Calculated properties

orthorhombic Mg3ZrAu2 (Pmc2_1), neutral Au-on-Mg antisite (next to 5 Au, 4 Mg and 4 Zr), periodic cell with 24 atoms by r2SCAN => density of states within about 0.4 eV of the Fermi level 0.459 states/eV per atom
tetragonal La12InSn3 (P4/mmm) by r²SCAN+D3(BJ) => density of states within about 0.4 eV of the Fermi level 1.165 states/eV per atom
Zr2Pd9Cu (P4/mmm) by rev-vdW-DF2 => density of states within about 0.4 eV of the Fermi level 0.639 states/eV per atom
hexagonal V4AuC3 (P6_3/mmc), Ni at the Au position, with 25% nickel by r²SCAN+SOC => density of states within about 0.4 eV of the Fermi level 0.576 states/eV per atom
tetragonal ScTi2Ru3 (P4/mmm) by r²SCAN+rVV10 => density of states within about 0.4 eV of the Fermi level 0.389 states/eV per atom
tetragonal TiTa2Nb5 (I4/mmm) by rev-vdW-DF2 => density of states within about 0.4 eV of the Fermi level 1.518 states/eV per atom
monoclinic iridium (Ir) (C2/m) by r2SCAN => density of states within about 0.4 eV of the Fermi level 1.000 states/eV per atom
orthorhombic Ti2In (Cmcm), Ga at the In position, 1 out of 12 by r2SCAN => density of states within about 0.4 eV of the Fermi level 0.974 states/eV per atom
rhombohedral Pd3Ni3Ag2AuIn6 (R3) by r²SCAN-L => density of states within about 0.4 eV of the Fermi level 0.490 states/eV per atom
monoclinic Pt3Cu2Al10 (C2/m), neutral vacancy on the Al sublattice (site 2 of 5), periodic cell with 45 atoms by PBEsol (remark: doubtful: the k-mesh, or the interpolation on it, may be too coarse) => density of states within about 0.4 eV of the Fermi level 0.370 states/eV per atom
trigonal AgTlRhF6 (P312), neutral Cu interstitial, periodic cell with 27 atoms by r2SCAN => density of states within about 0.4 eV of the Fermi level 0.509 states/eV per atom, spin polarisation near the Fermi level -31.17 %, net spin moment of the cell 1.997 μB, largest spin moment on one atom 0.745 μB
tetragonal VIr6Rh (P4/mmm), Mn at the Ir position (next to 8 Ir and 4 Rh), 1 out of 24 by HISS => density of states within about 0.4 eV of the Fermi level 0.532 states/eV per atom, spin polarisation near the Fermi level 0.55 %, net spin moment of the cell 1.208 μB, largest spin moment on one atom 4.314 μB
orthorhombic WMo3Cu2Al10 (Cmmm), neutral Mo-on-Al antisite (next to 6 Al, 2 Cu, 2 Mo and 2 W), periodic cell with 32 atoms by r2SCAN => density of states within about 0.4 eV of the Fermi level 0.291 states/eV per atom
orthorhombic Ca5Ge3O (Fmmm) by r2SCAN => density of states within about 0.4 eV of the Fermi level 0.522 states/eV per atom
B2 TiRu (Pm-3m), Cu at the Ti position, with 25% copper by PBEsol => density of states within about 0.4 eV of the Fermi level 0.690 states/eV per atom
trigonal TaPt3Se6Te2 (P3m1), Ga at the Pt position (site 1 of 3), 1 out of 9 by BEEF-vdW => density of states within about 0.4 eV of the Fermi level 0.401 states/eV per atom
TiAl3-type Pd3In (I4/mmm), Cu substituting for Pd (site 1 of 2), 1 in 24 by PBEsol => density of states within about 0.4 eV of the Fermi level 0.501 states/eV per atom
monoclinic tin carbide (SnC) (P2/m) by LDA => density of states within about 0.4 eV of the Fermi level 0.082 states/eV per atom
tetragonal dizirconium silicide (Zr2Si) (I4/mcm), Mn at the Zr position, 1 out of 16 by r2SCAN => density of states within about 0.4 eV of the Fermi level 0.539 states/eV per atom, spin polarisation near the Fermi level 10.55 %, net spin moment of the cell 1.902 μB, largest spin moment on one atom 3.522 μB
triclinic SrAg3Ga9 (P-1), neutral vacancy on the Ga sublattice (site 4 of 5), periodic cell with 26 atoms by HSE06 (remark: doubtful: a label or description may not fit the structure that was computed) => density of states within about 0.4 eV of the Fermi level 0.279 states/eV per atom
trigonal TiMn2S6 (P-3m1) by rVV10 => density of states within about 0.4 eV of the Fermi level 0.353 states/eV per atom, spin polarisation near the Fermi level -29.47 %, largest spin moment on one atom 2.847 μB
Pt2Cu5Ge (Pbam), neutral Cu-on-Pt antisite, 32-atom cell by HSE06 => density of states within about 0.4 eV of the Fermi level 0.256 states/eV per atom
RuNi2Cu (P-6m2), neutral Ru vacancy, 36-atom cell by PBEsol => density of states within about 0.4 eV of the Fermi level 1.252 states/eV per atom
1T-titanium disulfide, Sn at the Ti position, 1 out of 9 by rVV10 => density of states within about 0.4 eV of the Fermi level 0.221 states/eV per atom
rhombohedral Pt3Te8 (R-3) by HISS => density of states within about 0.4 eV of the Fermi level 0.349 states/eV per atom
tetragonal Y2Au4ZnGa3 (P-4m2), neutral vacancy on the Ga sublattice (5-fold site), periodic cell with 30 atoms by HSE06 => density of states within about 0.4 eV of the Fermi level 0.408 states/eV per atom
triclinic CaRhAl11 (P-1), neutral vacancy on the Al sublattice (next to 8 Al and 2 Rh), periodic cell with 26 atoms by HISS+SOC => density of states within about 0.4 eV of the Fermi level 0.300 states/eV per atom
orthorhombic Sc4As3Se (Cmmm), neutral vacancy on the As sublattice (site 1 of 2), periodic cell with 32 atoms by HSE06 => density of states within about 0.4 eV of the Fermi level 0.264 states/eV per atom
tetragonal Hf2RuGe2 (P4/mbm) by r²SCAN+SOC => density of states within about 0.4 eV of the Fermi level 0.352 states/eV per atom
Pt5Se6Te4 (P-3m1), P substituting for Te (site 2 of 2), 1 in 12 by optB88-vdW => density of states within about 0.4 eV of the Fermi level 0.339 states/eV per atom
tetragonal CoCu2Al2 (I4mm) by HISS => density of states within about 0.4 eV of the Fermi level 0.210 states/eV per atom, spin polarisation near the Fermi level -25.52 %, largest spin moment on one atom 1.704 μB
tetragonal W3Si4 (I4/mmm), Zn at the Si position (10-fold site), with 12.5% zinc by rev-vdW-DF2 => density of states within about 0.4 eV of the Fermi level 0.295 states/eV per atom